DFT results

When a TiN(001)/a-SiO₂/TiN(001) MIM stack with an additional O areal density of 1.7 nm⁻² (interface 1) is calculated with r²SCAN (remark: one small model of the interface; the same calculation in HSE06 failed its lab check), the electron Schottky barrier height at the metal/oxide interface is 2.47 eV.

We ran PBE0-D3(BJ)//ωB97X-D3(BJ) on the gas-phase dissociative electron attachment e⁻ + MoHF4 → MoF4⁻ + H (remark: not checked against measurements) and found that its thermochemical threshold Eth(0 K) is -0.66 eV.

When the gas-phase reaction SiH3N(C(CH3)(NCH3))(CH3) → CH3NC(CH3)NCH2 + SiH4 is calculated with PBE0-D3(BJ) (remark: not checked against measurements), the ΔrH(298 K) is 185.1 kJ/mol and the molar reaction entropy at 298 K, 1 bar is 149 J/(mol K).

We ran LAK ΔSCF on r2SCAN geometries on an O atom (neighbours Ga at 1.86 Å (which has 5 O), Zn at 2.01 Å (5 O), In at 2.13 Å (6 O)) in amorphous indium gallium zinc oxide with an atomic ratio of In:Ga:Zn = 3:2:1 (defect-free, quenched sample 2) (remark: not checked against measurements; a learned potential made the glass) and found that its ΔEB(O 1s) with respect to the pristine-film O average is -0.77 eV.

When atomic S adsorbed on bare NiSi(010), in the setting Pnma, whose b is the shortest axis (coverage 0.89 per nm²) is calculated with RPBE (remark: not checked against measurements; the thin slab distorts; the surface is metastable, as it has a lower form; a bond of the surface opens), the adsorption energy, defined as E(adsorbate/surface) − E(surface) − E(free adsorbate) is -4.43 eV.

We ran HISS on Li on Zr's site in monoclinic ZrO2 (P21/c) (net spin 1 μB at charge 0 and 0 μB at charge -1) (remark: the host also self-traps holes; such values missed their lab check) and found that its Eem^vert (h⁺ capture, initial q = -1) is 0.39 eV and its vertical photoionization energy for hole emission from charge state 0 is 3.82 eV.

We ran r2SCAN+rVV10 on PH3 adsorbed on α-cristobalite SiO2(101) with 4.9 F per nm² (coverage 0.61 per nm², intact) and found that its q_ads (Bader, net) is 0.03 e and its VL shift upon adsorption is -0.17 eV.

We ran RPBE on rescaled r2SCAN geometries on a self-supporting film (orientation (111), thickness 4.03 nm) of Ag (Fm3̄m) (17 atomic layers, 300 K, current along [1-21]) (remark: not checked against measurements) and found that its width-normalized ballistic conductance is 42.7 G₀/nm, its Sharvin conductance per unit area is 0.801 ×10¹⁵ S/m², its conductance per unit cross section relative to bulk in the ballistic limit is 0.966 and its (σ/τ)/(σ/τ)_bulk at equal constant τ is 0.950.